Computed values

[rev-vdW-DF2//r2SCAN+rVV10] fluorinated bixbyite In2O3(111), with 10.1 F per nm², etch step *InF3 + *O + HF(g) + HF(g) → *InF3-F + *O-H + HF(g) (HF splitting its H-F bond over InF3 and O, with a second HF as the proton's relay), at a site with one In that starts bonded to O at 2.09, O at 2.17, O at 2.29, F at 2.11, F at 2.16 and F at 2.24 Å, 1.78 nm² cell (remark: not checked against measurements; a higher saddle may lie on the way; a lower path may exist; a surface atom is also pulled from its site; the saddle covers only a later part of the step; the surface has many forms, and lower ones may exist): activation barrier (from the adsorbed state) = 1.09 eV, transition-state energy (relative to the separated reactants) = -0.22 eV, overall barrier (largest rise from any state to a later one, desorption included) = 1.16 eV
[ωB97M-V/SMD//B3LYP-D4] the aqueous cleavage of the Si-O bond of Si(OSiH3)3-OSiH3 (a cluster model of SiO2) by HO2⁻ (keeping its O-O bond), 3 further explicit waters, etchant at 1 mol/L, associative path (remark: this method missed its lab check): Gibbs energy barrier at 25 °C (largest rise from the reactants or any minimum reached first) = 56.5 kJ/mol, log10 of the Eyring rate per bond in s⁻¹ (25 °C, 1 mol/L of etchant) = 2.9, log10 of the second-order Eyring rate constant per bond in L mol⁻¹ s⁻¹ (25 °C, dilute limit) = 2.9
[binary-encounter-Bethe (BEB) theory on Hartree-Fock orbitals with an ωB97M-V threshold] gaseous In(NH2)2, name: diamidoindium (remark: this method missed its lab check): peak total electron-impact ionization cross section = 9.40 Å²
[RPBE on rescaled rev-vdW-DF2 geometries] Zr substituting for one Rh atom 4.5 Å beneath the stepped Rh(211) surface (remark: the same calculation in rev-vdW-DF2 missed its lab check on pure metals): substitution energy (Zr taken from solid Zr, Rh returned to solid Rh) = -1.93 eV
[HISS] beta-gallium sesquioxide, nearest-neighbor V_{Ga}–H_{i} pair, Ga site with 4 O ligands, mean bond length 1.84 Å, net spin moment 2 μB when the charge is +2 and 1 μB when it is +1 (remark: the same atoms are lower as another defect; such values missed their lab check): vertical emission energy if radiative (electron capture at charge +2) = 0.89 eV
[HSE06 on r2SCAN geometries] amorphous indium gallium zinc oxide with an atomic ratio of In:Ga:Zn = 1:4:1, O atom (bonded to 1 In and 2 Ga at 1.83 to 2.08 Å), quenched, defect-free, sample ID 7 (remark: such values missed their lab check; a learned potential made the glass): quadrupole coupling C_Q of ¹⁷O = 5.30 MHz
[transition-state theory with Eckart tunneling on ωB97M-V//ωB97X-D3(BJ)] the gas-phase protolysis Ir(hfac)(CO)2 + N2H4 → Ir(NH2NH)(CO)2 + Hhfac, Hhfac: hexafluoroacetylacetone (enol), hfac: hexafluoroacetylacetonate (remark: this method missed its lab check on rates): log10 of the reaction probability per collision (100 °C, high-pressure limit) = -12.2, log10 of the reaction probability per collision (200 °C, high-pressure limit) = -10.9, log10 of the reaction probability per collision (300 °C, high-pressure limit) = -10.0, log10 of the reaction probability per collision (400 °C, high-pressure limit) = -9.3
[HSE06//r2SCAN+rVV10] β-Si3N4(10-10) with 4.5 NH2 and 4.5 NH per nm², in which F has replaced 0.8 NH2 per nm², reaction NH2(surface) + HF(g) → F(surface) + NH3(g), A = 1.32 nm² per surface cell (remark: not checked against measurements): mean reaction energy (from zero up to this coverage) = -1.15 eV
[HSE06] ordered ZnSe0.25S0.75 in No. 215, Cr_{Zn}, chemically ordered alloy (remark: this method missed its lab check): highest stable charge = 1 e, lowest stable charge = -1 e
[HSE06] 2H-tungsten(IV) selenide in No. 194, nearest-neighbor Mo_{W}–P_{Se} pair, 2H polytype, at the measured lattice, charge 0, Cs symmetry, local vibrational mode: the highest of 3, mainly a stretch of Mo-P: harmonic wavenumber = 374 cm-1
[RPBE//rev-vdW-DF2] elementary step CNH2* → NH2* + C* on an Mo/Si-terminated tetragonal MoSi2(110) slab: activation barrier from the adsorbed reactant = 1.25 eV
[rev-vdW-DF2 with HSE06 band edges] MgZn7Se8 in F-43m, Bi on Zn's site, an ordered alloy, on the 4b site with 4 Se neighbours at a mean 2.47 Å, with the pure elements as reservoirs (remark: not checked against measurements): formation energy with Fermi level in mid gap = 1.94 eV, most stable charge with Fermi level in mid gap = 1 e